DFT-PBE run on (0001)-oriented χ-WCo₃ surface, 6.1 Å film finished: mean distance to the nearest neighbour = 2.481 Å, distance between the film's outermost nuclei = 4.044 Å, shortest distance between two atoms = 2.463 Å
DFT (LDA) run on InAl₃O₆ (R3), Sn incorporated on the In sublattice (SnIn), 1 in 4 (remark: doubtful: the moment doesn't fit the electron count, so bands are partly filled on this k-mesh) finished: net spin moment of the cell = 0.500 μB, largest spin moment on one atom = 0.162 μB
DFT-PBE run on TaWCo₆ (P-6m2), Ni incorporated on the Co sublattice (NiCo) (site 2 of 2), under +0.75% of biaxial strain in the (0001) plane, 16.7% Ni finished: density of states within about 0.4 eV of the Fermi level = 0.842 states/eV per atom
MACE-MPA-0+D3(BJ) (machine-learned potential) run on icosahedral boron arsenide (B₆As), neutral As-site vacancy (VAs), 56-atom cell, As-rich finished: formation energy = 4.36 eV
DFT (LDA) run on SnPb₃SeS₃ (Pm-3m) (remark: doubtful) finished: longitudinal speed of sound in a polycrystal = 3.823 km/s, transverse speed of sound in a polycrystal = 2.156 km/s, elastic Debye temperature = 244.8 K
DFT-PBE run on Nb5Se4 (I4/m), neutral Nb interstitial, 27-atom cell finished: density of states within about 0.4 eV of the Fermi level = 0.558 states/eV per atom
r2SCAN0 run on (110)-oriented YPaO₄ surface (I4₁/amd), 7.5 Å film finished: electron affinity = 0.81 eV
DFT-PBEsol run on Ag2BrI (R3m), (11-20) surface, 6.7 Å film finished: calculated band gap = 1.90 eV
LDA (VWN) run on rock-salt ScN (Fm-3m), (110) surface, 15.8 Å film (remark: doubtful) finished: density of states within about 0.2 eV of the Fermi level = 0.039 states/eV per atom
DFT (LDA) run on RhAsI (P3m1), atomically thin sheet, 2 layers finished: density of states within about 0.2 eV of the Fermi level = 0.594 states/eV per atom
rigid-ion Morse (force field) run on (110)-oriented Mg₄ZnO₅ surface (I4/m), 9.4 Å film finished: surface energy = 1.64 J/m²
DFT (LDA) run on WReS3Te (P21/m), sheet, 1 layer finished: density of states within about 0.2 eV of the Fermi level = 0.443 states/eV per atom
DFT-PBEsol run on (010)-oriented Rh₂SiGe surface (Pmc2₁), 12.9 Å film finished: work function = 4.64 eV
DFT (LDA) run on (001)-oriented C54 TiGe₂ surface, 11.0 Å film finished: work function = 4.37 eV
DFT-PBE run on (11-20)-oriented AgAl surface (R-3m), 8.7 Å film finished: density of states within about 0.2 eV of the Fermi level = 0.412 states/eV per atom
DFT-PBEsol run on In₂Al₃P₄As (Imm2) finished: lattice constant a = 4.011 Å, lattice constant b = 20.01 Å, lattice constant c = 5.661 Å, density = 3.723 g/cm³, mean distance to the nearest neighbour = 2.409 Å, shortest distance between two atoms = 2.368 Å
WC run on (11-20)-oriented TaCu surface (R-3m), 5.6 Å film finished: calculated band gap = 0.00 eV
PBE+D3(BJ) run on Sb4S3Se3 (Pmc21) finished: lattice constant a = 3.915 Å, lattice constant b = 11.13 Å, lattice constant c = 11.31 Å
PET-OMat-S (machine-learned potential) run on TaW₃Si₈ (Fmmm), Bi incorporated on the Si sublattice (BiSi) (next to 5 Si, 1 Ta and 4 W), 1 in 16 finished: substitution energy = 3.87 eV
DFT (r2SCAN) run on Na₆MnCl₈ (Fm-3m), Mg incorporated on the Na sublattice (MgNa), 16.7% Mg (remark: doubtful: the moment doesn't fit the electron count, so bands are partly filled on this k-mesh) finished: net spin moment of the cell = 4.283 μB, largest spin moment on one atom = 4.039 μB
DFT (r2SCAN) run on Hg₂Zn₂S₃Se (P3m1), neutral Zn antisite on the Hg site (ZnHg) (next to 1 S and 3 Se), 32-atom cell, from the pure elements finished: formation energy = -1.54 eV
DFT-PBEsol run on SiO₂ (P1), neutral interstitial F atom (Fᵢ), 24-atom cell finished: net spin moment of the cell = 1 μB, largest spin moment on one atom = 0.597 μB
rSCAN run on Sn₂Ge₂S₅Se₃, atomically thin sheet (remark: doubtful) finished: ionization energy = 6.18 eV
HSE06@PBE run on Mg3HgF8 (P2/m) finished: calculated band gap = 4.84 eV